Simulation summary

Task: estimate the GGA-PBEsol result for MgNaAs [P4/nmm, No. 129] (-1% (001) biaxial strain).
Answer: lowest optical phonon at the zone centre (negative if imaginary) 91.52 cm⁻¹, mean lattice thermal conductivity at 300 K 2.926 W/(m K), lattice thermal conductivity across the c axis at 300 K 3.509 W/(m K), lattice thermal conductivity along the c axis at 300 K 1.762 W/(m K) and mean lattice thermal conductivity at 300 K with a single isotope of each element 2.984 W/(m K)